DFT results

| Compound | System | Functional | Remark | Result |
|---|---|---|---|---|
| missing O atom with H added, near the boundary of amorphous HfO$_{2}$ on amorphous InGa$_{3}$Zn$_{2}$O$_{8}$ | d$_{int}$ = 2.5 Å (in a-InGa$_{3}$Zn$_{2}$O$_{8}$, from interface #1) | DFT-HSE06 | one site in one model; includes a wider rearrangement of the stack; a lower structure may be missing; the passivant doesn't stay bonded at the defect; not checked against measurements | passivation reaction energy (negative if exothermic) exchanging atoms with H2 molecules (Fermi level at mid-gap of amorphous InGa3Zn2O8) -2.28 eV |
| an O dangling bond (backed by one Si) with added H near the interface of SiO2 on Si(111) | 4.2 Å into the amorphous SiO2 from interface 1 | DFT-HSE06 | one site in one model; the defect moves or rebonds away from this site; a lower structure may be missing; this method missed its lab check | passivation reaction energy (negative if exothermic) exchanging atoms with H2 molecules (Fermi level at mid-gap of Si) -0.81 eV |